cubic TaBiBa2O6 (space group No. 225), +1% equibiaxial strain in (110), other strain components zero by PET-OMat-S (machine-learned potential) => energy relative to the unstrained cell 2.907 meV/atom, mean in-plane stress, positive in tension 2.746 GPa
AlB7N8 (space group Imm2), at 3 GPa by DFT (LDA) => volume 9 Å³ per atom
Al5Ta (space group No. 164) by DFT-PBEsol => density of states within about 0.4 eV of the Fermi level 0.464 states/eV per atom
cubic SnSrO3, pressurized to 8 GPa by WC (remark: doubtful) => hole mass (harmonic mean over directions) 0.972 m_e